Computed values

Task: estimate the hybrid DFT (HSE06) result for trigonal In₂Al₄As₃P₃ (space group P3m1) (+1.5% biaxial strain in the (0001) plane).
Answer: calculated smallest direct gap 1.820 eV, hole effective mass (harmonic mean over directions) 0.294 mₑ, energy relative to the unstrained structure 5.121 meV/atom and average in-plane stress (tensile positive) 2.310 GPa

Q: What does SevenNet-l3i5 (machine-learned potential) give for Li3VS3Te (space group R3m)?
A: The stiffness matrix element C44 is 9.45 GPa, the Poisson's ratio (Voigt–Reuss–Hill average) is 0.301, the polycrystalline longitudinal sound velocity is 3.240 km/s, the shear sound speed (polycrystalline) is 1.728 km/s and the Debye temperature Θ_D from the average sound velocity is 191.9 K.

Task: estimate the DFT (r2SCAN) result for monoclinic Sc₂Fe₂CSn₂ (space group C2/m) (no spin).
Answer: density of states within about 0.4 eV of the Fermi energy 0.732 states/eV per atom and energy relative to the ferromagnetically initialized state 524.9 meV per Fe atom

Task: estimate the DFT (PBEsol) result for PdPtLiZn (space group I4/mmm).
Answer: E_form -0.5 eV atom⁻¹

Q: What does DFT (LDA) give for FeAg2Al3Ga3 (space group P-62m)?
A: The density of states within about 0.2 eV of the Fermi energy is 0.597 states/eV per atom.

Task: estimate the DFT (r2SCAN) result for Fe4Pt6CoNi (space group P4/mmm) (at 8 GPa).
Answer: density of states within about 0.4 eV of the Fermi energy 0.714 states/eV per atom, spin polarization near E_F -56.40 % and largest atomic spin magnetic moment 3.231 μ_B

Q: What does rVV10 give for cubic TiIr₂Al (space group Fm-3m)?
A: The density of states within about 0.2 eV of the Fermi energy is 1.303 states/eV per atom and the average band velocity magnitude at E_F is 1.965 10⁵ m/s.

Task: estimate the DFT (r2SCAN) result for cubic WIrCoCu (space group F-43m) (at 4 GPa).
Answer: total magnetic moment per atom 0.3 μB/atom

Q: What does WC give for cubic TaIrCoCu (space group F-43m)?
A: The calculated band-gap energy is 0.0 eV.

Q: What does TM give for tetragonal Zn₅In₂S₈ (space group I-4m2)?
A: The hole effective mass (harmonic mean over directions) is 0.551 mₑ.

Task: estimate the PET-OMAD-S (machine-learned potential) result for beta-brass (CuZn) (space group Pm-3m) (+1.5% biaxial strain in the (111) plane) (remark: without LO-TO splitting).
Answer: highest phonon wavenumber at q = 0 (without LO–TO splitting) 209 cm⁻¹

Q: What does DFT (r2SCAN) give for trigonal SnZn₇S₇Se (space group P3m1)?
A: The hole effective mass (harmonic mean over directions) is 0.582 mₑ and the median ħω of optical transitions is 5.860 eV.